Computed values

r2SCAN+U gives Fe₂GaCrO₆ (space group #8) a total magnetic moment per atom of 0.3 μB/atom.